First-principles data

an amorphous Al2O3/bixbyite In2O3(001) heterostructure containing a near-interface Fe_In center with extra H (3.7 Å from interface 1, on the bixbyite In2O3 side) was studied in r²SCAN (remark: one site in one model; not checked against measurements), where its binding energy (positive if bound) relative to interstitial H 7.3 Å into the bixbyite In2O3 (Fermi level at the VBM of bixbyite In2O3) equals -0.41 eV, its binding energy (positive if bound) relative to interstitial H 7.3 Å into the bixbyite In2O3 (Fermi level at mid-gap of bixbyite In2O3) equals 0.07 eV and its binding energy (positive if bound) relative to interstitial H 7.3 Å into the bixbyite In2O3 (Fermi level at the CBM of bixbyite In2O3) equals 0.07 eV.